DFT results

optB88-vdW predicts that the (110) surface of SiO2 (I-4) (18.8 Å film) has an E_vac − E_VBM of 8.30 eV. As measured, SiO2 (amorphous) has an ionisation energy of 9.4 eV. r2SCANh predicts that the Au1 Cs2 Cu1 O2 (010) surface (C2/m) (11.6 Å thick layer) has an E_vac − E_VBM of 2.71 eV. PBE predicts that the Ga2 N1 P1 (11-20) surface (P3m1) (5.3 Å thick layer) has an E_vac − E_VBM of 5.40 eV. r²SCAN gives a sheet of Sn2SSe3 (Pc) (2 layers) (remark: doubtful) an E_vac − E_VBM of 6.32 eV. r2SCAN+D4 gives the zinc-blende CdO (110) surface (10.9 Å thick layer) an E_vac − E_VBM of 5.87 eV. LDA+U predicts that the O4 Si1 Ti1 (010) surface (Cmmm) (9.5 Å thick layer) has an E_vac − E_VBM of 7.62 eV. PBEsol gives the S1 Sn1 (010) surface (Pnma) (10.0 Å thick layer) an E_vac − E_VBM of 4.99 eV. As measured, S1 Sn1 (Pnma) has an ionisation energy of 4.71 eV (single crystal, 300 K, XPS). PBEsol gives the Al4 Ge1 O8 (001) surface (C2/m) (22.9 Å thick layer) an E_vac − E_VBM of 6.71 eV. PBEsol+D3(BJ) predicts that a nanosheet of Bi1 S1 Sb1 Te2 (R3m) (layer count 3) (remark: doubtful) has an E_vac − E_VBM of 3.92 eV. PBE predicts that the Al2 Ga1 P3 (100) surface (I-4m2) (5.8 Å thick layer) has an E_vac − E_VBM of 5.59 eV. HSE06 gives the (11-20) surface of Li2ClI (R-3m) (8.0 Å film) an E_vac − E_VBM of 6.72 eV. PBE predicts that the (100) surface of GeSc2Te4 (I-4m2) (8.9 Å film) has an E_vac − E_VBM of 4.76 eV. WC predicts that the C1 In2 Te1 (11-20) surface (R3m) (5.9 Å thick layer) has an E_vac − E_VBM of 4.53 eV. HSE06@PBE gives the hexagonal InGaO3 (10-10) surface (11.4 Å thick layer) an E_vac − E_VBM of 7.20 eV. PBE predicts that the ferroelectric LiTaO3 (11-20) surface (5.1 Å thick layer) has an E_vac − E_VBM of 6.18 eV. PBEsol predicts that a nanosheet of Mo1 S2 has an E_vac − E_VBM of 5.98 eV.